Within DD-PBE0 on HSE06 geometries, the (H_i + H_i) complex in theta-Al2O3 (charge +1, spin 1/2, about C1 symmetry, nucleus: O with 3 Al at 1.74 to 1.83 Å, 2.46 Å from the atom with the most spin) (remark: this charge is never the stable one) is found to have an a_iso(¹⁷O) of -31.6 MHz, an anisotropic part b of the ¹⁷O hyperfine interaction (A∥ = a_iso + 2b) of -7.05 MHz, an oxygen-17 quadrupole coupling constant (QCC) of 3.55 MHz and a spin density integrated over the atom's Voronoi cell of 0.040 electrons. Within r2SCAN+rVV10, an orthorhombic (Pca2_1) Hf0.5Zr0.5O2(001) ferroelectric capacitor with Nb(110) electrodes at zero bias (8 cation planes thick, ordered alloy, bcc Nb strained to fit the film, abrupt single-domain model, polarization counted from cubic fluorite, polarized from bottom to top, with one O moved from the film's outermost layer into the electrode at the bottom interface, one per 79 Å², neutral cell, planes counted from the interface that the polarization points away from) (remark: not checked against measurements) is found to have a defect-induced band shift in cation layer 7 with respect to the Fermi level of -0.01 eV and a defect-induced band shift in cation layer 8 with respect to the Fermi level of 0.00 eV. HCOOH* dissociation to COOH* + H* on CH2CHCH2/Ir(211) with 1.8 CH2CHCH2 species/nm² (lateral cell area: 1.09 nm²) was studied in harmonic transition-state theory on RPBE//rev-vdW-DF2 (remark: any barrier to entering the layer is left out), where its log10 γ (reaction probability per gas-phase collision with the surface, no blocking by the layer, 300 °C) equals -3.8. The band of the C-H stretch of CH bonded to two C (2 modes per cell) at the reacting site after the step Si-H* + Ir(acac)3 → Si-Ir(acac)2* + Hacac on H-terminated Si(100)-(2×1) (one H per dimer atom) (A_cell = 1.2 nm²) was studied in rev-vdW-DF2 (remark: the product may have lower forms), where its mean length of the bonds involved in the stretch equals 1.092 Å.